hexagonal La2O3 (P-3m1, #164), O_i–Y_La center, O site (4 × La, 2.37–2.45 Å), q = -2 by r2SCAN meta-GGA (remark: such values missed their lab check, which had only other elements) -> initial-state La 3d core-level binding energy shift relative to the pristine crystal for an atom 1.6 Å from the defect center -0.28 eV, initial-state La 3d core-level binding energy shift relative to the pristine crystal for an atom 2.6 Å from the defect center -0.02 eV, initial-state La 3d core-level binding energy shift relative to the pristine crystal for an atom 2.7 Å from the defect center -0.38 eV, initial-state La 3d core-level binding energy shift relative to the pristine crystal for an atom 3.1 Å from the defect center -0.11 eV, initial-state La 3d core-level binding energy shift relative to the pristine crystal for an atom 3.8 Å from the defect center -0.01 eV, initial-state La 3d core-level binding energy shift relative to the pristine crystal for an atom 4.2 Å from the defect center -0.25 eV